According to r2SCAN meta-GGA, Ga<sub>3</sub>RuScY<sub>2</sub>Ge<sub>2</sub> [Amm2] has an electronic DOS at the Fermi energy of 0.26 per eV per atom.
According to r²SCAN+rVV10, BiY<sub>3</sub>Se<sub>2</sub> [P-3m1] has an electronic DOS at the Fermi energy of 0.39 per eV per atom.